First-principles data

Q: What does r²SCAN+rVV10 give for monoclinic Lu<sub>2</sub>SnO<sub>4</sub> (P2/c, no. 13)?
A: The V/N is 14.7 Å^3/atom.